DFT results

| formula | system | method | remark | Fermi level position below the VBM in a rigid-band model of the undoped host with the same number of holes [eV] | D(E$_F$) for rigid bands of the pure host at matched hole density [per eV per cm³] |
|---|---|---|---|---|---|
| 3C-SiC (space group F-43m) with 1.56% of the Si atoms replaced by B (7.6×10²⁰ cm⁻³) | periodic array of neutral dopants, at the undoped r2SCAN lattice, no spin-orbit coupling | HSE06 on r2SCAN geometries | not checked against measurements | 0.099 | 1e+22 |